Simulation summary

formula, theory, remark, electron barrier [eV], hole barrier [eV]
Fm-3m Al(100) on P4/mbm KAlF4(001), r2SCAN+rVV10 with HSE06 band edges, this method failed a lab check: a barrier's change between two metals on one substrate, 5.71, 3.99